Compound, Case, Method, Remark, Classical electron capture barrier at charge +1 from the configuration coordinate diagram [eV]
monoclinic HfO2, "Ta-Sn pair (Ta_Hf–Sn_Hf), net spin 0 μB at charge +1 and 1 μB at charge 0, in a metastable form at charge 0", HSE06 hybrid DFT, "one charge is never the lowest (negative U); from an extrapolated curve; such barriers missed their lab check, and real ones can be far lower", 0.04